Calculated properties

Calculations on a nanosheet of CoNbS<sub>4</sub> (uniaxial strain ε<sub>xx</sub> = +0.5%, x ∥ shortest lattice vector) with GGA-PBE yield an ionization potential of 5.29 eV.
Calculations on a nanosheet of Sb<sub>2</sub>Se<sub>2</sub>Te (under an in-plane biaxial strain of +0.75%) with r²SCAN (remark: doubtful) yield an ionization potential of 5.62 eV.
Calculations on a nanosheet of GaS (gallium monosulfide) with HSE06@PBE yield an ionization potential of 6.80 eV.
With GGA-PBEsol, we obtain for a nanosheet of CdNi<sub>2</sub>Br<sub>6</sub> (in-plane uniaxial ε = -2%, ⊥ shortest lattice translation) an ionization potential of 6.03 eV.
Calculations on a nanosheet of Y<sub>2</sub>Se<sub>3</sub> (yttrium sesquiselenide) with GGA-PBEsol yield an ionization potential of 6.67 eV.
With PW91, we obtain for a sheet of CaCdCl4 an ionization potential of 8.10 eV.
Calculations on a nanosheet of SnS<sub>2</sub> (tin(IV) sulfide) with HSE06@PBE yield an ionization potential of 7.38 eV.
With GGA-PBEsol, we obtain for a nanosheet of ordered W<sub>0.5</sub>Mo<sub>0.5</sub>S<sub>2</sub> an ionization potential of 5.85 eV.
Calculations on a nanosheet of SnI<sub>2</sub> (tin diiodide) with GGA-PBEsol yield an ionization potential of 5.81 eV.
Calculations on a nanosheet of GeSn<sub>2</sub>S<sub>3</sub>Se<sub>3</sub> with GGA-PBE (remark: doubtful) yield an ionization potential of 6.29 eV.
Calculations on a nanosheet of PtSe<sub>2</sub> (platinum(IV) selenide) (at the lattice parameters of HfSe<sub>2</sub>) with GGA-PBEsol yield an ionization potential of 5.75 eV.
With r²SCAN, we obtain for a nanosheet of NiCl<sub>2</sub> (nickel dichloride) (under an in-plane biaxial strain of +2.4%) an ionization potential of 7.49 eV.
With GGA-PBEsol, we obtain for a nanosheet of SnGeS<sub>2</sub>Se<sub>2</sub> an ionization potential of 5.79 eV.
Calculations on a nanosheet of ordered In<sub>0.5</sub>Ga<sub>0.5</sub>S with r²SCAN (remark: doubtful) yield an ionization potential of 6.77 eV.
Calculations on a nanosheet of GaTe (gallium(II) telluride) with LDA yield an ionization potential of 5.47 eV.
Calculations on a nanosheet of GaSbTe<sub>3</sub> with PBE+rVV10L yield an ionization potential of 4.84 eV.